{"formula": "Sr3Mn2O8", "sg": "R-3m", "xc": "r2SCAN+U", "shear modulus [GPa]": 40.1, "Young's modulus [GPa]": 105, "Poisson ratio": 0.31, "density [g/cm³]": 4.66, "hydrostatic bulk modulus [GPa]": 89.4, "universal anisotropy index": 0.30}
{"formula": "Sc4BiS2", "sg": "Cmcm", "xc": "r2SCAN", "shear modulus [GPa]": 44.8, "Young's modulus [GPa]": 115, "Poisson ratio": 0.28, "density [g/cm³]": 5.15, "hydrostatic bulk modulus [GPa]": 87.5, "universal anisotropy index": 0.57}
{"formula": "CaCo2Ga3", "sg": "P6/mmm", "xc": "r2SCAN", "shear modulus [GPa]": 59.5, "Young's modulus [GPa]": 149, "Poisson ratio": 0.25, "density [g/cm³]": 6.37, "hydrostatic bulk modulus [GPa]": 98.4, "universal anisotropy index": 0.07}
{"formula": "CdInSbSe", "sg": "R3m", "xc": "r2SCAN+rVV10", "shear modulus [GPa]": 18.7, "Young's modulus [GPa]": 49.7, "Poisson ratio": 0.33, "density [g/cm³]": 5.61, "hydrostatic bulk modulus [GPa]": 48.1, "universal anisotropy index": 0.91}
{"formula": "Ho2Fe2Si2C", "sg": "C2/m", "xc": "r2SCAN", "shear modulus [GPa]": 80.6, "Young's modulus [GPa]": 195, "Poisson ratio": 0.21, "density [g/cm³]": 7.87, "hydrostatic bulk modulus [GPa]": 111, "universal anisotropy index": 0.43}
{"formula": "La8Ir3Pt2", "sg": "P-1", "xc": "r2SCAN", "shear modulus [GPa]": 10.1, "Young's modulus [GPa]": 27.7, "Poisson ratio": 0.37, "density [g/cm³]": 8.65, "hydrostatic bulk modulus [GPa]": 20.7, "universal anisotropy index": 8.9}
{"formula": "Ta3MoCo2", "sg": "Fmm2", "xc": "r2SCAN", "shear modulus [GPa]": 94.0, "Young's modulus [GPa]": 250, "Poisson ratio": 0.33, "density [g/cm³]": 14, "hydrostatic bulk modulus [GPa]": 247, "universal anisotropy index": 0.22}
{"formula": "Sc2CoZnC", "sg": "P4/mmm", "xc": "r2SCAN", "shear modulus [GPa]": 75.4, "Young's modulus [GPa]": 187, "Poisson ratio": 0.24, "density [g/cm³]": 4.99, "hydrostatic bulk modulus [GPa]": 119, "universal anisotropy index": 0.86}